HSE06 predicts that a substitutional Pd impurity at the Hf site (Pd<sub>Hf</sub>) in monoclinic HfO<sub>2</sub> (net spin 2 μB at charge +2 and 1 μB at charge +1) (remark: the host also self-traps holes; from an extrapolated curve; such barriers missed their lab check, and real ones can be far lower) has a ΔE<sub>b</sub> for h⁺ capture (Marcus), initial charge state +1 of 0.12 eV. HISS gives the Mn-vacancy pair (Mn<sub>Ga</sub>–V<sub>Ga</sub>) in wurtzite GaN (#186) (net spin 4 μB at charge +1 and 5 μB at charge 0) (remark: a lower electronic state was found; the spin is unsure; such barriers missed their lab check, and real ones can be far lower) a Marcus electron-capture barrier, q = +1 of 1.92 eV and a ΔE<sub>b</sub> for h⁺ capture (Marcus), initial charge state 0 of 0.00 eV. HISS gives a substitutional As impurity at the N site (As<sub>N</sub>) in β-Si<sub>3</sub>N<sub>4</sub> (on the N site with 3 Si neighbours at a mean 1.73 Å, net spin 0 μB at charge +2 and 1 μB at charge +1) (remark: one charge is never the lowest (negative U); such barriers missed their lab check, and real ones can be far lower) a Marcus electron-capture barrier, q = +2 of 1.10 eV. HISS predicts that a carbon divacancy (V<sub>C</sub>–V<sub>C</sub>) in 4H-SiC (#186) (on the hexagonal site of C and the quasi-cubic site of C, net spin 1 μB at charge +3 and 0 μB at charge +2) (remark: the pair isn't bound at some charges; other motions may carry the capture; one vibration describes it poorly; such barriers missed their lab check, and real ones can be far lower) has a Marcus electron-capture barrier, q = +3 of 1.79 eV. r2SCAN predicts that a substitutional Mn impurity at the La site (Mn<sub>La</sub>) in hexagonal La<sub>2</sub>O<sub>3</sub> (net spin 2 μB at charge +2 and 3 μB at charge +1) (remark: one charge is never the lowest (negative U); such barriers missed their lab check, and real ones can be far lower) has a Marcus electron-capture barrier, q = +2 of 0.54 eV. HISS predicts that Pt on Si's site next to Sn on Si's site in diamond cubic Si (Fd-3m) (net spin 0 μB at charge +2 and 1 μB at charge +1) (remark: the carrier changes its orbital on the way; such barriers missed their lab check, and real ones can be far lower) has a Marcus electron-capture barrier, q = +2 of 2.15 eV, a ΔE<sub>b</sub> for hole capture, q = +1 (classical, from potential energy curves along the configuration coordinate) of 0.01 eV and a ΔE<sub>b</sub> for h⁺ capture (Marcus), initial charge state +1 of 0.01 eV. r2SCAN gives a substitutional Se dopant (Se<sub>Ge</sub>) in diamond-cubic Ge (#227) (net spin 0 μB at charge +2 and 1 μB at charge +1) (remark: such barriers missed their lab check, and real ones can be far lower) a Marcus electron-capture barrier, q = +2 of 1.90 eV, a ΔE<sub>b</sub> for hole capture, q = +1 (classical, from potential energy curves along the configuration coordinate) of 0.01 eV and a ΔE<sub>b</sub> for h⁺ capture (Marcus), initial charge state +1 of 0.01 eV. DD-r²SCAN predicts that the Si vacancy (V<sub>Si</sub>) in zinc-blende Si<sub>0.5</sub>Ge<sub>0.5</sub> (an ordered alloy, net spin 1 μB at charge +1 and 0 μB at charge 0) (remark: the spin is unsure; a lower electronic state was found; other motions may carry the capture; from an extrapolated curve; such barriers missed their lab check, and real ones can be far lower) has a Marcus electron-capture barrier, q = +1 of 0.71 eV.